DFT results

* Hg3Sb in Pmmm, at 2 GPa: PBEsol D(E) averaged from about 0.2 eV below to about 0.2 eV above EF 0.422 states/eV per atom, mean Fermi speed 9.259 10⁵ m/s
* AlGaNSb in P3m1: PBEsol average volume per atom 17.9 Å³/atom